Computed values

Crystal & Case & Theory & Remark & Surface energy per unit area [J/m2] \\
\hline
TiSi2-type TiGe$_{2}$ & (1 0 0) slab, slab thickness = 6.2 Å & DFT-PBE & doubtful: it includes the strain energy of another functional's geometry & 1.54 \\